Calculations on Ni at the [1-100](11-21) STGB in hcp Ru (tilt axis [1-100], boundary plane (11-21)) (Ru-site substitution at the site of greatest compression, GB area per solute 0.84 nm²) with DFT (r2SCAN) (remark: this method missed its lab check) yield a segregation energy relative to a substitutional site in bulk Ru (negative = favorable segregation) of -0.15 eV.
With DFT (r2SCAN), we obtain for Ni at the Ru/TiN coincidence phase boundary, (0001) plane of Ru against the Ti-terminated (111) plane of TiN (most compressed Ru site substituted (one solute per 1.01 nm²), 16:13 commensurate cells, misorientation 13.9°, TiN strains 0.3% and 0.3%) (remark: not checked against measurements; an idealized interface, with no sites tried inside the TiN) a segregation energy relative to a substitutional site in bulk Ru (negative = favorable segregation) of -0.22 eV.